DFT results

- 4H-silicon carbide, silicon–sulfur complex (Si_C–S_C), 4H polytype, charge +2, on the C site with 4 Si at 1.89 Å, atom: Si with 4 Si at 2.13 to 2.16 Å, part of the defect: r2SCAN ΔSCF (remark: such values missed their lab check; the frozen core may make Si's shifts 10 to 20% too large) Si 2p BE shift referenced to the mean over Si sites in the pristine host -2.24 eV, initial-state term of ΔE_B(Si 2p) (reference: mean over Si sites in the perfect lattice) -1.94 eV, core-hole screening component of the Si 2p XPS chemical shift with respect to the mean over silicon sites in the defect-free crystal -0.30 eV
- Si₄O₅N₂ on (001)-oriented Si, Si atom (bonded to 3 O at 1.64 to 1.66 Å and 1 Si at 2.48 Å; 1.3 Å from the defect's centre; 4.2 Å into the amorphous Si4O5N2 from the interface) at an O vacancy (charge 0; 4.2 Å into the amorphous Si4O5N2 from the interface) in a stack: HSE06 ΔSCF (remark: atoms' shifts narrowly missed their lab check; one small model of the interface; the frozen core made Si's shifts 12% too large in test molecules) Si 2p chemical shift relative to the same atom in the absence of the defect -0.58 eV
- Si₂N₂O on (001)-oriented Si, Si atom (bonded to 1 F at 1.57 Å, 1 O at 1.66 Å and 2 N at 1.69 to 1.74 Å; bonded to the added F; 3.4 Å into the amorphous Si2N2O from the interface) at a Si dangling bond (backed by two N and one O) with added F (charge 0; 3.2 Å into the amorphous Si2N2O from the interface) in a stack: HSE06 ΔSCF (remark: atoms' shifts narrowly missed their lab check; one small model of the interface; the frozen core made Si's shifts 12% too large in test molecules; includes this model's interface dipole) ΔE_B(Si 2p) referenced to the mean E_B inside the Si without the defect 3.54 eV
- SiO₂ on (110)-oriented Si, Si atom (bonded to 3 Si at 2.35 to 2.41 Å; 2.1 Å from the defect's centre; 8.7 Å into the Si from the interface) at a Si vacancy (charge -1; spin moment 1 μB; 8.6 Å into the Si from the interface) in a stack: PBEsol ΔSCF on HSE06 geometries (remark: atoms' shifts narrowly missed their lab check; one small model of the interface; the mean of any spin-split line; the frozen core made Si's shifts 12% too large in test molecules) ΔE_B(Si 2p) referenced to the mean E_B inside the Si without the defect -0.81 eV